With r²SCAN, we obtain for CsRbInBr5 (Pmmm) (remark: doubtful: the cell and its end members may not have kept one structure) an energy of mixing from Cs2InBr5 and Rb2InBr5 in the P4/mmm structure of 0.175 meV/atom.